DFT results

Compound; Case; Theory; Remark; Zn 2p binding energy relative to the average for zinc in the defect-free film [eV]
low-density a-InGaZnO4 (ρ = 5.53 g/cm³); "Zn atom (neighbours O at 1.89, 1.97 and 2.02 Å; H at 1.65 Å; nearest metal Ga at 3.16 Å; 1.65 Å from the defect) at interstitial H (charge -1; as H on metal; nearest metals Zn at 1.7 Å, In at 1.9 Å, Ga at 3.1 Å, Ga at 3.4 Å and Zn at 3.4 Å)"; LAK ΔSCF on r²SCAN geometries; "not checked against measurements; a learned potential made the glass; usually not the lowest form at this charge; without the cell's charged background, about 0.2 eV higher per unit of positive charge"; -0.25